{"compound": "MnCrNbO6", "space_group": "P312", "method": "HSE06", "calculated Eg (direct) [eV]": 2.26}
{"compound": "orthorhombic AuKS2Zn", "space_group": "Cmme, No. 67", "method": "HSE06", "calculated Eg (direct) [eV]": 2.49}
{"compound": "orthorhombic BaCl4O4Sr", "space_group": "Pmn21, No. 31", "method": "HSE06", "calculated Eg (direct) [eV]": 6.89}
{"compound": "rhombohedral CGT (CrGeTe3)", "space_group": "R-3, No. 148", "method": "HSE06", "calculated Eg (direct) [eV]": 1.34}